{"compound": "Ti3Ir2NiIn2Al", "space_group": "Amm2", "system": "(010) surface, 12.6 Å thick film", "method": "r2SCAN+rVV10", "surface energy [J/m2]": 2.18}